* Sb2 Te3, antimony recoil atom, tetradymite structure, bonded to 6 Te, 140-atom cell at 0 K, at r2SCAN+rVV10's lattice, kicked about 3° off [11-20], 43° from pointing at a bonded neighbour, on a line that passes 0.2 Å from the Sb atom 4.3 Å ahead, one trajectory after a recoil of 7.57 eV: HSE06 on r2SCAN geometries (remark: not checked against measurements) stored defect energy after relaxation 2.06 eV
* indium gallium arsenide (InGaAs2), gallium recoil atom, CuAu-ordered zinc blende structure, bonded to 4 As, 144-atom cell at 0 K, kicked about 3° off [111], 5° from pointing at a bonded neighbour, on a line that passes 0.2 Å from the As atom 2.5 Å ahead, one trajectory after a recoil of 13.1 eV: r2SCAN (remark: not checked against measurements) stored defect energy after relaxation 3.52 eV